DFT results

ωB97X-D3(BJ) predicts that the gas-phase ligand exchange via proton transfer TiI4 + CH3C(O)OH → Ti(CH3C(O)O)I3 + HI has a R_Ti–I (reacting bond in reactant 1) of 2.49 Å, a Mayer bond order (MBO) of the reactive Ti–I bond in the first reactant of 1.33, a Hirshfeld charge q_Ti in reactant 1 of 0.17 e, a r(H-O) for the reacting bond of reactant 2 of 0.97 Å and a Mayer bond order of the second reactant's reacting hydrogen–oxygen bond of 0.95.